Relaxed structures from a DFT study of interstitial H near the interface of SiO2 on relaxed Si0.25Ge0.75(001)

They can include metastable forms and reference structures, such as a clean host or a free molecule. Learned potentials proposed many of the starting structures, and made any amorphous part.

A periodic cell (Ge70H5O72Si66, charge +1), relaxed in r2SCAN:
213
Lattice="11.2212 0 0 0 11.2212 0 0.0683 0.5976 30.4881" pbc="T T T"
O 10.52 5.56 0.078
O 11.128 0.339 0.351
Ge 1.633 7.432 0.446
O 5.397 9.321 0.441
O 3.559 11.123 0.404
Ge 6.571 1.184 0.745
Si 4.751 4.879 0.68
Si 6.677 6.381 0.701
Si 0.974 1.503 0.799
Si 10.085 10.381 0.799
Si 9.616 4.476 0.882
Si 5.888 8.373 1.696
Si 2.755 0.368 1.796
Ge 2.879 5.853 1.856
Ge 0.094 8.658 1.946
Ge 5.656 3.071 1.977
Ge 8.375 0.217 2.059
Ge 11.065 3.055 2.099
Ge 8.308 5.762 2.308
Ge 4.193 1.557 3.309
Ge 1.471 4.42 3.321
Ge 4.302 7.276 3.27
Ge 7.035 9.807 3.322
Ge 1.586 10.026 3.303
Ge 9.874 7.273 3.405
Ge 9.747 1.625 3.533
Ge 7.04 4.24 3.632
Ge 0.061 0.144 4.746
Si 2.855 3.025 4.736
Si 2.925 8.632 4.737
Ge 5.611 11.303 4.703
Ge 0.045 5.793 4.772
Ge 5.569 5.785 4.808
Si 8.503 8.619 4.815
Si 8.456 2.95 5.002
Ge 1.467 1.603 6.123
Ge 1.485 7.233 6.118
Ge 7.074 7.196 6.149
Ge 7.013 1.499 6.198
Si 4.189 4.372 6.17
Si 9.879 4.398 6.206
Si 4.236 9.976 6.16
Si 9.873 9.991 6.166
Ge 2.863 0.17 7.548
Ge 5.644 8.61 7.549
Ge 0.054 2.997 7.564
Ge 5.601 2.971 7.555
Ge 2.828 5.783 7.561
Ge 8.474 5.784 7.578
Ge 0.042 8.607 7.556
Ge 8.479 11.348 7.581
Ge 4.219 1.589 9.014
Ge 9.861 1.581 8.985
Ge 7.063 4.347 8.981
Ge 1.454 4.37 9.007
Ge 4.237 7.201 8.974
Ge 9.848 7.211 9.005
Ge 1.466 9.983 8.996
Ge 7.066 9.965 9.004
Si 2.858 3.004 10.4
Si 8.488 2.98 10.372
Ge 5.624 5.762 10.377
Ge 11.227 5.751 10.403
Si 2.869 8.594 10.385
Si 8.447 8.598 10.394
Ge 0.039 11.384 10.413
Ge 5.652 11.388 10.406
Si 9.819 9.97 11.739
Ge 1.475 1.62 11.796
Ge 7.098 1.611 11.785
Si 9.832 4.336 11.774
Si 4.226 4.376 11.767
Ge 1.466 7.166 11.754
Ge 7.043 7.19 11.767
Si 4.25 9.97 11.753
Ge 8.434 5.73 13.14
Ge 11.192 8.551 13.085
Ge 2.918 11.394 13.148
Ge 0.032 3.017 13.215
Ge 5.671 3.064 13.157
Ge 2.838 5.724 13.201
Ge 5.599 8.58 13.185
Ge 8.498 11.377 13.18
Ge 1.402 9.966 14.414
Ge 9.846 7.093 14.548
Ge 4.352 1.615 14.573
Ge 9.854 1.611 14.633
Ge 4.152 7.194 14.632
Ge 7.096 9.929 14.572
Ge 1.459 4.351 14.725
Ge 7.011 4.471 14.681
Si 8.518 8.533 15.922
Si 2.675 8.603 15.91
Ge 0.093 11.353 15.948
Si 2.897 2.881 16.04
Si 8.441 3.032 15.982
Ge 5.768 11.376 15.99
Ge 11.251 5.824 16.133
Ge 5.576 5.927 16.139
Ge 3.783 10.377 17.022
Si 2.052 0.866 17.116
Si 10.319 9.515 17.101
Si 7.227 1.56 17.33
Si 0.848 7.843 17.251
Si 4.279 4.305 17.384
Si 7.071 7.396 17.425
Ge 9.916 4.215 17.489
H 10.938 3.168 17.959
O 8.439 0.903 18.258
O 7.753 6.281 18.384
Si 5.564 2.673 18.543
O 3.314 5.092 18.5
O 6.5 8.557 18.452
H 3.988 10.021 18.49
O 9.894 9.934 18.639
O 1.872 0.808 18.774
O 1.04 7.72 18.899
O 4.377 1.615 18.968
Si 8.896 5.515 19.23
Si 9.017 11.087 19.361
O 0.907 5.236 19.65
Si 2.938 1.594 19.711
O 2.285 3.051 19.833
Si 2.395 4.634 19.759
O 9.959 6.626 19.768
O 6.246 3.176 19.924
Si 6.661 9.171 19.947
Si 0.341 6.721 19.968
O 7.709 10.395 20.027
O 9.982 0.622 20.441
O 8.17 4.842 20.522
O 5.215 9.698 20.487
Si 6.724 4.275 20.99
O 5.595 5.433 21.032
O 7.16 8.02 20.995
O 3.193 1.002 21.175
O 2.997 5.119 21.166
O 3.973 7.513 21.255
O 0.685 7.175 21.474
Si 4.236 5.982 21.698
Si 4.422 8.994 21.724
Si 10.561 11.467 21.917
O 10.05 9.952 22.137
O 3.128 9.83 22.188
O 0.949 11.455 22.172
O 6.857 3.514 22.396
Si 2.557 11.344 22.36
Si 6.942 7.998 22.604
O 5.537 8.78 22.911
O 9.896 1.24 23
O 6.909 6.48 23.149
Si 0.523 6.923 23.058
O 4.241 5.841 23.311
O 11.051 5.5 23.378
O 8.148 8.689 23.383
Si 9.67 9.155 23.478
O 10.76 8.011 23.712
O 3.096 0.649 23.796
O 1.95 7.023 23.797
Si 6.575 3.062 23.914
O 5.185 2.26 24.065
Si 9.326 1.965 24.321
O 9.83 3.475 24.298
O 7.713 2.001 24.351
Si 3.22 6.311 24.479
Si 10.144 5.002 24.618
Si 7.193 5.934 24.651
O 6.592 4.43 24.808
O 8.795 5.869 24.829
O 9.695 10.1 24.754
Si 4.075 1.39 24.851
O 2.789 5.009 25.322
O 3.941 7.376 25.455
O 9.841 1.252 25.686
O 3.17 2.426 25.693
O 6.545 6.999 25.705
O 4.758 11.582 25.924
O 10.971 5.103 25.999
Si 10.246 10.938 25.974
O 0.638 10.795 26.112
Si 3.202 3.875 26.382
Si 5.207 7.59 26.435
O 5.233 9.159 26.872
O 4.641 4.188 27.05
Si 4.52 10.587 27.188
O 9.588 10.331 27.331
O 2.919 10.433 27.396
Si 1.435 11.029 27.505
O 2.173 3.859 27.606
Si 10.717 5.053 27.581
O 1.345 1.376 27.84
O 5.039 6.708 27.789
O 9.206 5.537 27.94
O 10.938 3.545 28.172
Si 5.224 5.15 28.199
O 0.548 6.096 28.258
H 7.748 2.018 28.412
Si 1.185 2.874 28.389
O 6.773 4.699 28.361
H 8.065 1.35 28.507
O 5.069 11.195 28.625
Si 10.29 9.765 28.669
O 0.635 10.221 28.667
O 10.303 8.166 28.853
Si 8.054 5.384 29.057
Si 0.133 7.08 29.476
O 4.486 4.966 29.636
O 7.534 6.796 29.719
O 9.483 10.413 29.913
O 1.582 2.863 29.953
Si 5.072 11.331 30.247
O 8.637 4.424 30.258
H 2.713 9.041 30.399

A periodic cell (Ge70H5O72Si66, charge +1), relaxed in r2SCAN:
213
Lattice="11.2212 0 0 0 11.2212 0 0.0683 0.5976 30.4881" pbc="T T T"
O 10.625 5.525 0.107
O 11.153 0.32 0.36
O 5.402 9.299 0.446
O 3.588 11.121 0.42
Ge 6.687 1.174 0.494
Ge 1.731 7.405 0.483
Si 4.813 4.812 0.7
Si 6.687 6.381 0.722
Si 0.999 1.507 0.815
Si 9.645 4.479 0.882
Si 10.155 10.408 0.977
Si 5.885 8.366 1.716
Si 2.784 0.377 1.806
Ge 5.687 2.941 1.933
Ge 2.937 5.795 1.886
Ge 0.134 8.586 1.964
Ge 8.334 0.199 2.078
Ge 11.059 3.035 2.112
Ge 8.321 5.742 2.308
Ge 4.19 1.595 3.325
Ge 1.465 4.404 3.337
Ge 4.312 7.264 3.291
Ge 7.04 9.801 3.336
Ge 1.592 10.037 3.306
Ge 9.856 7.254 3.43
Ge 9.735 1.606 3.543
Ge 7.029 4.195 3.592
Si 2.917 8.62 4.742
Ge 5.595 11.306 4.699
Ge 0.05 0.13 4.76
Si 2.842 3.002 4.752
Ge 5.581 5.746 4.796
Ge 0.044 5.782 4.785
Si 8.486 8.609 4.832
Si 8.442 2.943 5.001
Ge 1.454 1.595 6.138
Ge 1.481 7.224 6.129
Ge 7.005 1.485 6.199
Si 4.185 4.36 6.173
Si 9.871 4.381 6.21
Ge 7.073 7.163 6.152
Si 4.233 9.97 6.157
Si 9.864 9.975 6.178
Ge 5.638 8.591 7.541
Ge 2.855 0.154 7.551
Ge 0.04 2.981 7.573
Ge 5.595 2.959 7.558
Ge 2.83 5.77 7.564
Ge 8.469 5.762 7.587
Ge 0.036 8.592 7.567
Ge 8.472 11.342 7.587
Ge 4.212 1.576 9.016
Ge 9.85 1.573 8.996
Ge 7.057 4.331 8.989
Ge 1.446 4.36 9.007
Ge 4.231 7.193 8.978
Ge 9.84 7.194 9.012
Ge 7.057 9.95 9.001
Ge 1.46 9.972 9.005
Si 2.85 2.994 10.4
Si 8.476 2.966 10.384
Ge 11.222 5.737 10.407
Ge 5.617 5.75 10.379
Si 2.863 8.582 10.392
Si 8.439 8.586 10.395
Ge 0.031 11.374 10.419
Ge 5.645 11.375 10.407
Si 9.811 9.96 11.742
Ge 1.469 1.611 11.8
Ge 7.089 1.597 11.791
Si 9.824 4.326 11.78
Si 4.218 4.365 11.768
Ge 1.457 7.155 11.759
Ge 7.035 7.18 11.77
Si 4.243 9.96 11.758
Ge 8.427 5.722 13.144
Ge 11.184 8.542 13.088
Ge 11.246 3.006 13.218
Ge 5.661 3.052 13.16
Ge 2.83 5.713 13.204
Ge 5.592 8.57 13.189
Ge 2.912 11.385 13.152
Ge 8.489 11.364 13.185
Ge 1.393 9.958 14.416
Ge 4.344 1.606 14.578
Ge 9.845 1.601 14.635
Ge 9.838 7.087 14.552
Ge 4.143 7.185 14.632
Ge 7.089 9.92 14.579
Ge 1.451 4.341 14.728
Ge 7.001 4.461 14.681
Si 8.512 8.527 15.93
Si 2.667 8.596 15.911
Si 2.887 2.87 16.045
Si 8.431 3.022 15.983
Ge 0.086 11.346 15.952
Ge 5.761 11.366 15.997
Ge 11.245 5.817 16.133
Ge 5.566 5.919 16.14
Ge 3.773 10.368 17.027
Si 2.043 0.857 17.124
Si 10.313 9.512 17.109
Si 7.219 1.554 17.336
Si 0.84 7.837 17.25
Si 4.269 4.298 17.382
Si 7.059 7.391 17.425
Ge 9.905 4.209 17.486
H 10.924 3.165 17.968
O 8.43 0.907 18.276
O 7.735 6.277 18.391
Si 5.553 2.669 18.543
O 3.301 5.085 18.499
O 6.489 8.555 18.454
H 3.973 10.009 18.496
O 9.897 9.94 18.65
O 1.865 0.801 18.785
O 1.035 7.713 18.9
O 4.371 1.609 18.979
Si 8.886 5.51 19.224
Si 9.011 11.087 19.371
Si 2.931 1.591 19.717
O 0.893 5.227 19.653
O 2.276 3.046 19.843
Si 2.383 4.629 19.756
O 9.948 6.624 19.763
O 6.234 3.175 19.926
Si 6.653 9.169 19.947
Si 0.329 6.715 19.961
O 7.707 10.387 20.037
O 9.969 0.621 20.465
O 8.164 4.84 20.523
O 5.21 9.702 20.492
Si 6.715 4.278 20.983
O 5.587 5.438 21.026
O 7.148 8.016 20.995
O 3.186 1.006 21.188
O 2.986 5.122 21.163
O 3.961 7.517 21.254
O 0.669 7.17 21.471
Si 4.226 5.984 21.689
Si 4.413 8.996 21.724
Si 10.557 11.472 21.936
O 3.121 9.832 22.198
O 10.049 9.959 22.17
O 0.943 11.46 22.192
O 6.849 3.524 22.395
Si 2.554 11.347 22.371
Si 6.928 7.994 22.601
O 5.526 8.778 22.914
O 9.899 1.239 23.033
Si 0.504 6.904 23.049
O 6.898 6.478 23.149
O 4.235 5.842 23.303
O 11.015 5.484 23.359
O 8.135 8.683 23.383
Si 9.658 9.136 23.488
O 10.748 7.992 23.717
O 3.09 0.646 23.814
O 1.926 6.989 23.797
Si 6.559 3.073 23.909
O 5.171 2.268 24.059
Si 9.31 1.969 24.342
O 7.7 2.017 24.353
O 9.845 3.467 24.37
Si 3.212 6.299 24.471
Si 10.134 5.011 24.626
Si 7.173 5.936 24.653
O 6.569 4.435 24.81
O 8.775 5.862 24.836
O 9.672 10.05 24.795
Si 4.08 1.389 24.86
O 2.809 4.992 25.32
O 3.919 7.38 25.441
O 9.789 1.227 25.713
O 3.178 2.413 25.724
O 6.525 7.004 25.703
O 4.788 11.588 25.925
O 10.983 5.174 25.99
Si 10.229 10.927 25.975
O 0.617 10.79 26.125
Si 3.224 3.873 26.393
Si 5.181 7.593 26.427
O 5.209 9.161 26.864
O 4.663 4.183 27.058
Si 4.532 10.603 27.195
O 9.589 10.321 27.367
O 2.92 10.504 27.382
Si 1.441 11.087 27.49
O 2.19 3.881 27.617
Si 10.731 5.141 27.572
O 1.266 1.424 27.814
O 5.003 6.714 27.78
O 9.231 5.652 27.933
O 10.943 3.635 28.176
Si 5.242 5.163 28.197
O 0.572 6.189 28.232
O 6.809 4.774 28.322
Si 1.171 2.924 28.391
Si 10.37 9.742 28.642
O 5.085 11.172 28.635
O 0.666 10.259 28.678
Si 8.075 5.459 29.044
O 10.327 8.204 29.015
Si 0.214 7.082 29.535
O 4.527 4.957 29.636
H 8.794 11.127 29.577
H 7.486 2.281 29.735
O 7.543 6.857 29.725
O 1.569 2.863 29.949
O 9.468 10.499 29.894
O 8.681 4.492 30.218
Si 5.114 11.337 30.273
H 2.771 9.052 30.437

A periodic cell (Ge70H5O72Si66, charge +1), relaxed in r2SCAN:
213
Lattice="11.2212 0 0 0 11.2212 0 0.0683 0.5976 30.4881" pbc="T T T"
O 10.582 5.57 0.111
O 11.019 0.437 0.263
O 3.554 11.125 0.422
Ge 6.661 1.172 0.496
Ge 1.696 7.417 0.454
O 5.354 9.302 0.469
Si 4.794 4.814 0.693
Si 6.677 6.38 0.711
Si 1.044 1.599 0.867
Si 9.632 4.51 0.893
Si 9.994 10.27 0.898
Si 5.875 8.365 1.714
Si 2.761 0.335 1.821
Ge 5.667 2.941 1.923
Ge 2.916 5.815 1.864
Ge 0.145 8.619 1.97
Ge 8.303 0.191 2.067
Ge 11.039 3.075 2.151
Ge 8.296 5.752 2.321
Ge 4.162 1.611 3.32
Ge 4.303 7.258 3.287
Ge 7.015 9.805 3.343
Ge 1.577 10.029 3.34
Ge 1.47 4.435 3.353
Ge 9.843 7.274 3.424
Ge 9.717 1.583 3.532
Ge 7.006 4.19 3.592
Ge 5.568 11.312 4.697
Ge 0.037 0.136 4.774
Si 2.825 3.01 4.763
Ge 5.567 5.744 4.8
Ge 0.026 5.801 4.788
Si 2.921 8.614 4.752
Si 8.469 8.617 4.835
Si 8.433 2.939 4.99
Ge 1.44 1.602 6.148
Ge 1.471 7.23 6.137
Ge 6.991 1.488 6.194
Si 4.175 4.363 6.182
Si 9.857 4.381 6.205
Ge 7.06 7.164 6.153
Si 4.223 9.973 6.167
Si 9.849 9.975 6.186
Ge 5.631 8.594 7.548
Ge 2.843 0.156 7.559
Ge 0.025 2.988 7.578
Ge 5.587 2.961 7.561
Ge 2.818 5.772 7.571
Ge 8.457 5.762 7.586
Ge 0.026 8.596 7.574
Ge 8.456 11.346 7.589
Ge 4.205 1.577 9.02
Ge 9.837 1.576 9
Ge 7.047 4.332 8.993
Ge 1.435 4.362 9.014
Ge 4.221 7.196 8.983
Ge 9.83 7.193 9.014
Ge 1.448 9.976 9.013
Ge 7.048 9.951 9.008
Si 2.842 2.995 10.404
Si 8.466 2.968 10.389
Ge 11.213 5.739 10.413
Ge 5.608 5.752 10.383
Si 2.854 8.584 10.398
Si 8.432 8.586 10.399
Ge 5.636 11.376 10.413
Ge 11.24 11.377 10.424
Si 9.803 9.96 11.747
Ge 1.461 1.611 11.804
Ge 7.081 1.598 11.798
Si 9.816 4.326 11.785
Si 4.21 4.366 11.773
Ge 1.449 7.156 11.765
Ge 7.027 7.18 11.775
Si 4.235 9.96 11.763
Ge 8.419 5.723 13.149
Ge 11.178 8.543 13.093
Ge 11.239 3.007 13.223
Ge 5.654 3.054 13.166
Ge 2.824 5.714 13.209
Ge 5.585 8.57 13.194
Ge 2.904 11.386 13.157
Ge 8.482 11.364 13.191
Ge 1.388 9.957 14.422
Ge 4.338 1.605 14.584
Ge 9.84 1.599 14.64
Ge 9.832 7.085 14.557
Ge 4.139 7.184 14.639
Ge 7.083 9.918 14.584
Ge 1.446 4.34 14.733
Ge 6.996 4.461 14.687
Si 8.507 8.524 15.934
Si 2.663 8.595 15.918
Si 8.428 3.022 15.987
Ge 0.081 11.345 15.957
Ge 5.756 11.366 16.002
Si 2.882 2.87 16.05
Ge 11.24 5.816 16.138
Ge 5.564 5.92 16.148
Ge 3.77 10.367 17.033
Si 2.04 0.857 17.129
Si 10.31 9.508 17.111
Si 7.219 1.552 17.34
Si 0.837 7.834 17.258
Si 4.267 4.296 17.387
Si 7.059 7.388 17.436
Ge 9.904 4.206 17.492
H 10.925 3.16 17.967
O 8.433 0.902 18.273
O 7.739 6.272 18.397
Si 5.553 2.666 18.547
O 3.304 5.082 18.507
O 6.493 8.551 18.465
H 3.973 10.008 18.501
O 9.892 9.932 18.651
O 1.863 0.801 18.789
O 1.032 7.709 18.906
O 4.37 1.605 18.976
Si 8.887 5.504 19.233
Si 9.013 11.084 19.372
Si 2.933 1.586 19.721
O 0.899 5.223 19.661
O 2.281 3.043 19.85
Si 2.388 4.625 19.766
O 9.95 6.616 19.774
O 6.227 3.176 19.93
Si 0.331 6.709 19.972
Si 6.659 9.168 19.958
O 7.707 10.391 20.04
O 9.976 0.617 20.458
O 8.166 4.829 20.528
O 5.216 9.7 20.503
Si 6.715 4.274 20.991
O 5.596 5.443 21.033
O 7.16 8.019 21.007
O 3.192 0.997 21.188
O 2.995 5.117 21.171
O 3.963 7.516 21.253
O 0.675 7.162 21.481
Si 4.233 5.986 21.693
Si 4.418 8.991 21.732
Si 10.56 11.462 21.931
O 3.127 9.827 22.206
O 10.054 9.946 22.156
O 0.948 11.453 22.186
O 6.839 3.514 22.4
Si 2.556 11.342 22.373
Si 6.941 7.995 22.614
O 5.53 8.765 22.922
O 9.898 1.229 23.022
Si 0.515 6.908 23.063
O 6.925 6.476 23.159
O 4.245 5.851 23.308
O 11.049 5.482 23.39
O 8.138 8.7 23.398
Si 9.667 9.145 23.49
O 10.746 7.989 23.718
O 3.091 0.647 23.813
O 1.942 7.013 23.803
Si 6.566 3.063 23.918
O 5.175 2.264 24.081
O 7.703 1.998 24.348
Si 9.314 1.957 24.334
O 9.829 3.464 24.329
Si 3.223 6.313 24.474
Si 10.146 4.992 24.636
Si 7.198 5.931 24.663
O 6.594 4.428 24.814
O 9.708 10.078 24.777
Si 4.073 1.385 24.867
O 8.8 5.86 24.855
O 2.809 5.005 25.317
O 3.937 7.381 25.452
O 9.806 1.24 25.708
O 3.169 2.422 25.715
O 6.542 6.997 25.712
O 4.757 11.58 25.941
O 10.989 5.094 26.011
Si 10.236 10.933 25.991
O 0.63 10.824 26.138
Si 3.235 3.881 26.379
Si 5.202 7.591 26.437
O 5.226 9.158 26.874
O 4.674 4.187 27.043
Si 4.518 10.585 27.207
O 9.59 10.321 27.354
O 2.91 10.439 27.399
Si 1.439 11.05 27.521
O 2.214 3.889 27.618
Si 10.736 5.074 27.592
O 5.024 6.709 27.789
O 1.352 1.399 27.877
O 9.233 5.574 27.942
O 10.969 3.563 28.203
Si 5.243 5.155 28.198
O 6.803 4.741 28.345
O 0.576 6.109 28.266
Si 1.23 2.911 28.394
O 5.051 11.172 28.647
Si 10.302 9.763 28.687
O 0.631 10.268 28.699
O 10.336 8.172 28.889
Si 8.074 5.425 29.055
Si 0.18 7.087 29.497
O 4.51 4.95 29.631
H 7.446 2.298 29.745
O 7.549 6.828 29.727
O 9.487 10.427 29.927
O 1.597 2.888 29.971
H 10.535 1.469 30.076
O 8.685 4.47 30.242
Si 5.09 11.336 30.278
H 2.755 9.049 30.416

A periodic cell (Ge70H5O72Si66, charge +1), relaxed in r2SCAN:
213
Lattice="11.2212 0 0 0 11.2212 0 0.0683 0.5976 30.4881" pbc="T T T"
O 10.662 5.508 0.066
O 11.14 0.371 0.318
O 3.579 11.147 0.416
Ge 6.684 1.179 0.512
Ge 1.71 7.455 0.5
O 5.37 9.307 0.462
Si 4.801 4.825 0.731
Si 6.679 6.385 0.733
Si 10.097 10.41 0.818
Si 0.989 1.498 0.86
Si 9.679 4.486 0.869
Si 5.891 8.385 1.72
Si 2.788 0.372 1.821
Ge 5.682 2.943 1.939
Ge 2.923 5.827 1.885
Ge 8.358 0.199 2.041
Ge 0.111 8.671 1.951
Ge 11.062 3.046 2.142
Ge 8.328 5.735 2.29
Ge 4.189 1.604 3.334
Ge 1.476 4.424 3.347
Ge 4.321 7.274 3.293
Ge 7.061 9.825 3.323
Ge 1.598 10.034 3.318
Ge 9.878 7.269 3.398
Ge 9.719 1.595 3.538
Ge 7.036 4.192 3.589
Si 2.929 8.628 4.749
Ge 5.603 11.31 4.695
Ge 0.056 0.14 4.756
Si 2.843 3.008 4.759
Ge 0.042 5.798 4.782
Ge 5.593 5.75 4.792
Si 8.492 8.606 4.813
Si 8.45 2.946 5.002
Ge 1.452 1.602 6.141
Ge 1.487 7.232 6.128
Ge 7.079 7.172 6.147
Ge 7.008 1.491 6.197
Si 4.194 4.367 6.171
Si 9.874 4.389 6.209
Si 4.243 9.978 6.16
Si 9.869 9.974 6.166
Ge 5.646 8.596 7.542
Ge 2.858 0.161 7.551
Ge 0.041 2.989 7.574
Ge 5.599 2.963 7.558
Ge 2.834 5.775 7.561
Ge 8.471 5.769 7.585
Ge 0.04 8.598 7.564
Ge 8.476 11.341 7.579
Ge 4.215 1.581 9.016
Ge 9.851 1.575 8.992
Ge 7.06 4.336 8.987
Ge 1.451 4.365 9.006
Ge 4.235 7.197 8.976
Ge 9.844 7.199 9.01
Ge 1.463 9.977 9.003
Ge 7.064 9.954 9.001
Si 2.853 2.997 10.401
Si 8.478 2.968 10.381
Ge 11.226 5.741 10.405
Ge 5.619 5.754 10.378
Si 2.866 8.585 10.39
Si 8.444 8.589 10.395
Ge 0.033 11.377 10.417
Ge 5.648 11.377 10.406
Si 9.814 9.963 11.742
Ge 1.47 1.613 11.799
Ge 7.091 1.6 11.791
Si 9.828 4.327 11.777
Si 4.22 4.368 11.769
Ge 1.46 7.158 11.759
Ge 7.038 7.182 11.769
Si 4.246 9.962 11.756
Ge 8.429 5.722 13.141
Ge 11.187 8.543 13.088
Ge 11.247 3.008 13.218
Ge 5.662 3.053 13.161
Ge 2.832 5.715 13.204
Ge 5.594 8.572 13.188
Ge 2.913 11.386 13.15
Ge 8.49 11.365 13.186
Ge 1.396 9.959 14.416
Ge 4.345 1.606 14.578
Ge 9.847 1.601 14.636
Ge 9.838 7.086 14.551
Ge 4.146 7.185 14.633
Ge 7.09 9.92 14.58
Ge 1.453 4.341 14.728
Ge 7.004 4.461 14.68
Si 8.511 8.523 15.93
Si 2.67 8.595 15.912
Si 2.888 2.869 16.046
Si 8.431 3.022 15.985
Ge 0.086 11.345 15.952
Ge 5.761 11.367 15.997
Ge 11.245 5.817 16.133
Ge 5.569 5.918 16.14
Ge 3.775 10.367 17.029
Si 2.044 0.855 17.125
Si 10.314 9.508 17.104
Si 0.841 7.836 17.249
Si 7.219 1.553 17.338
Si 4.272 4.295 17.382
Si 7.06 7.386 17.43
Ge 9.905 4.209 17.488
H 10.923 3.165 17.972
O 8.429 0.901 18.276
O 7.735 6.277 18.404
Si 5.555 2.667 18.548
O 3.307 5.082 18.503
O 6.487 8.55 18.459
H 3.975 10.01 18.498
O 9.893 9.93 18.646
O 1.866 0.798 18.787
O 1.032 7.711 18.901
O 4.373 1.606 18.984
Si 8.886 5.504 19.231
Si 9.011 11.078 19.366
Si 2.932 1.587 19.718
O 0.897 5.223 19.654
O 2.277 3.042 19.846
Si 2.386 4.624 19.756
O 9.949 6.615 19.779
O 6.223 3.176 19.939
Si 6.653 9.165 19.95
Si 0.331 6.71 19.96
O 7.708 10.382 20.04
O 9.973 0.608 20.459
O 8.164 4.831 20.532
O 5.212 9.7 20.502
Si 6.71 4.28 20.989
O 5.593 5.451 21.029
O 7.147 8.012 21.001
O 3.183 1.003 21.191
O 2.989 5.116 21.164
O 3.949 7.519 21.257
O 0.68 7.162 21.472
Si 4.225 5.986 21.684
Si 4.411 8.995 21.73
Si 10.555 11.448 21.928
O 10.072 9.922 22.144
O 3.123 9.833 22.21
O 0.939 11.462 22.2
O 6.827 3.534 22.412
Si 2.55 11.348 22.375
Si 6.931 7.995 22.607
O 5.521 8.764 22.922
O 9.864 1.197 23.023
Si 0.509 6.895 23.046
O 6.919 6.478 23.163
O 4.236 5.843 23.301
O 11.043 5.459 23.356
O 8.131 8.7 23.385
Si 9.665 9.129 23.476
O 10.723 7.954 23.714
O 3.084 0.653 23.818
O 1.924 6.996 23.809
Si 6.544 3.077 23.924
O 5.148 2.29 24.097
Si 9.29 1.931 24.332
O 9.839 3.432 24.329
O 7.681 2.011 24.355
Si 3.219 6.307 24.467
Si 10.133 4.968 24.589
Si 7.186 5.935 24.665
O 6.571 4.438 24.833
O 8.795 5.833 24.845
O 9.711 10.063 24.76
Si 4.062 1.386 24.877
O 2.803 4.999 25.317
O 3.936 7.373 25.443
O 9.776 1.217 25.713
O 3.142 2.404 25.745
O 6.547 7.007 25.716
O 4.768 11.587 25.939
O 10.997 5.074 25.973
Si 10.224 10.909 25.987
O 0.621 10.823 26.117
Si 3.176 3.871 26.387
Si 5.196 7.593 26.433
O 5.207 9.158 26.874
O 4.579 4.157 27.127
Si 4.524 10.598 27.214
O 9.587 10.278 27.339
O 2.91 10.485 27.392
O 2.034 3.889 27.544
Si 10.721 5.257 27.518
Si 1.417 11.027 27.511
O 5.012 6.697 27.775
O 1.261 1.387 27.867
O 9.202 5.637 27.869
Si 5.222 5.154 28.222
O 0.584 6.201 28.213
O 10.889 3.644 28.26
O 6.796 4.747 28.322
Si 1.238 2.858 28.443
O 5.065 11.18 28.646
Si 10.285 9.764 28.702
O 0.635 10.211 28.667
H 10.187 3.5 28.936
O 10.312 8.169 28.932
Si 8.065 5.445 29.025
Si 0.214 7.135 29.525
H 7.432 2.322 29.744
O 4.517 4.966 29.661
O 7.553 6.811 29.736
O 9.49 10.453 29.918
O 1.568 2.912 29.99
O 8.818 4.439 30.102
Si 5.112 11.35 30.285
H 2.769 9.066 30.422
